DFT results

Q: What does rev-vdW-DF2 give for N2O adsorbed on Ir(111) precovered with 2.9 CH2CHCH2 per nm² (1.03 nm² cell) (remark: this method missed its lab check on clean surfaces)?
A: The adsorption energy relative to that on the clean surface (positive = destabilized) is -0.42 eV.

Q: What does optB88-vdW//rev-vdW-DF2 give for (CH3)2NNH2 adsorbed on Mo(110) precovered with 1.7 PhEt per nm² (1.75 nm² cell, PhEt: ethylbenzene) (remark: the same calculation in rev-vdW-DF2 missed its lab check on clean surfaces; the search may have missed a lower arrangement of the layer; the clean surface's cell may differ in width)?
A: The adsorption energy relative to that on the clean surface (positive = destabilized) is 0.42 eV.

Q: What does optB88-vdW//rev-vdW-DF2 give for Al(C₂H₅)₃ adsorbed on the Al/Ni-terminated (110) surface of NiAl at an acetylacetonate precoverage of 2.4 nm⁻² (1.64 nm² cell, acac: acetylacetonate) (remark: the same calculation in rev-vdW-DF2 missed its lab check on clean surfaces; the clean surface's cell may differ in width; it binds differently on the clean surface)?
A: The adsorption energy relative to that on the clean surface (positive = destabilized) is 0.50 eV.

Q: What does rev-vdW-DF2 give for NO adsorbed on Rh(111) precovered with 1.9 (Cp) per nm² (1.57 nm² cell) (remark: this method missed its lab check on clean surfaces; the clean surface's cell may differ in width)?
A: The adsorption energy relative to that on the clean surface (positive = destabilized) is -0.11 eV.